r²SCAN+rVV10 predicts that the reaction HfCp2Cl2 → Hf(C5H5)2Cl* + Cl* (HfCp2Cl2 = dichlorobis(cyclopentadienyl)hafnium) at a full inhibitor layer of bis(dimethylamino)dimethylsilane (bound by SiMe2(NMe2)2 → SiC6H17N2* + ½ H2; 1.9 per nm²) on Ru(0001) (clean surface) (slab cell with a surface area of 1.57 nm²) (remark: not checked against measurements; an unconfirmed saddle; its electronic state is in doubt; the inhibitors move aside, over an unknown barrier) has an ETS − E(separated reactants) of 0.39 eV, an energy barrier with respect to the adsorbed state of 1.04 eV and a TS energy on the inhibited surface relative to that on the uninhibited surface, each at its best site of 2.63 eV.

rev-vdW-DF2//r²SCAN+rVV10 gives the reaction [C5HF6O2]* + HfCp(NMe2)3 → NMe2* + [C5HF6O2]Hf(C5H5)(NMe2)2* (HfCp(NMe2)3 = (cyclopentadienyl)tris(dimethylamido)hafnium) at a full inhibitor layer of hexafluoroacetylacetone (enol) (bound by Hhfac → C5HO2F6* + ½ H2; 2.7 per nm²), less one molecule per cell, on bare Cu(111) (1.48 nm² cell) (remark: not checked against measurements) an ETS − E(separated reactants) of 0.80 eV, an energy barrier with respect to the adsorbed state of 1.71 eV and a reaction energy to the adsorbed products, relative to the separated reactants of 0.11 eV.

ωB97M-V//r²SCAN+rVV10 gives the reaction O-H* + AlMe3 → O-AlMe2* + CH4 (AlMe3 = trimethylaluminium) at a full inhibitor layer of bis(dimethylamino)dimethylsilane (bound by SiMe2(NMe2)2 + H* → SiC4H12N* + C2H7N; 1.8 per nm²) on amorphous Al2O3 with 7.2 OH/nm² (slab cell with a surface area of 1.11 nm²) (remark: not checked against measurements; one patch of a glass that a learned potential made; the slab has a lower form) an ETS − E(separated reactants) of -0.50 eV, an energy barrier with respect to the adsorbed state of 1.18 eV, a TS energy on the inhibited surface relative to that on the uninhibited surface, each at its best site of 0.83 eV, a reaction energy to the adsorbed products, relative to the separated reactants of -2.65 eV and a reaction energy including product desorption, relative to the separated reactants of -2.38 eV.

ωB97M-V//r²SCAN+rVV10 gives the reaction [C2H2N3]* + MoO2Cl2 → Cl* + [C2H2N3]MoO2Cl at a full inhibitor layer of 1,2,4-triazole (bound by triazole + NH2* → C2H2N3* + NH3; 3.4 per nm²) on a-Si3N4 surface bearing 4.3 NH2 groups and 4.3 NH groups per nm² (slab cell with a surface area of 1.16 nm²) (remark: not checked against measurements; an unconfirmed saddle; its edge-sharing tetrahedra may be unusually reactive; one patch of a glass that a learned potential made; the slab has a lower form) an ETS − E(separated reactants) of 0.44 eV and an energy barrier with respect to the adsorbed state of 1.75 eV.

r²SCAN+rVV10 predicts that the reaction Hf(OtBu)4 → C16H35HfO4* + H* (by C-H scission; Hf(OtBu)4 = tetrakis(tert-butoxo)hafnium) at a full inhibitor layer of butanethiol (bound by BuSH → C4H9* + S* + ½ H2; 2.7 per nm²) on W(110) (clean surface) (slab cell with a surface area of 1.48 nm²) (remark: not checked against measurements; an unconfirmed saddle; the inhibitors move aside, over an unknown barrier) has an ETS − E(separated reactants) of 0.83 eV, an energy barrier with respect to the adsorbed state of 1.77 eV and a TS energy on the inhibited surface relative to that on the uninhibited surface, each at its best site of 3.74 eV.

r²SCAN+rVV10 predicts that the reaction O-H* + HfCp(NMe2)3 → O-Hf(C5H5)(NMe2)2* + HNMe2 (HfCp(NMe2)3 = (cyclopentadienyl)tris(dimethylamido)hafnium) at a full inhibitor layer of methanesulfonic acid (bound by MeSO3H + OH* → CH3SO3* + H2O; 3.4 per nm²) on amorphous SiO2 with 4.1 OH/nm² (slab cell with a surface area of 1.45 nm²) (remark: not checked against measurements; from a constrained structure, not a true saddle; one patch of a glass that a learned potential made; the slab has a lower form) has an ETS − E(separated reactants) of 1.36 eV, an energy barrier with respect to the adsorbed state of 2.10 eV and a TS energy on the inhibited surface relative to that on the uninhibited surface, each at its best site of 2.95 eV.

optB88-vdW//r²SCAN+rVV10 predicts that the reaction [C6H6N]* + Hf(MeCp)2Me(OMe) → Me* + [C6H6N]Hf(MeCp)2(OMe) (Hf(MeCp)2Me(OMe) = methoxo(methyl)bis(methylcyclopentadienyl)hafnium) at a full inhibitor layer of aniline (bound by aniline + OH* → C6H6N* + H2O; 4.2 per nm²) on amorphous HfO2 with 6.7 OH/nm² (slab cell with a surface area of 1.19 nm²) (remark: not checked against measurements; a higher saddle may lie on the way; from a constrained structure, not a true saddle; one patch of a glass that a learned potential made) has an ETS − E(separated reactants) of 1.55 eV and an energy barrier with respect to the adsorbed state of 2.56 eV.

r²SCAN+rVV10 gives the reaction Mo(PhEt)2 → Mo(PhEt)* + PhEt* (Mo(PhEt)2 = bis(ethylbenzene)molybdenum) at a full inhibitor layer of butylphosphonic acid (bound by BuPO3H2 → PC4H10O3* + ½ H2; 5.9 per nm²), less one molecule per cell, on Mo(110) (clean surface) (slab cell with a surface area of 1.54 nm²) (remark: not checked against measurements; a structure isn't fully relaxed; a surface atom is drawn up, over an unknown barrier; from a constrained structure, not a true saddle; its electronic state is in doubt; the inhibitors move aside, over an unknown barrier; the reference layer relaxed to a lower form) an ETS − E(separated reactants) of 8.22 eV, an energy barrier with respect to the adsorbed state of 8.78 eV and a TS energy on the inhibited surface relative to that on the uninhibited surface, each at its best site of 11.48 eV.